Computed values

1. Ga3Al2InPAs5 (Cm, No. 8): WC alloy formation enthalpy from the Cm parent compounds InAl5PAs5 and InGa5PAs5 1.400 meV/atom
2. Ga2Al3InPAs5 (Cm, No. 8): WC alloy formation enthalpy from the Cm parent compounds InAl5PAs5 and InGa5PAs5 2.649 meV/atom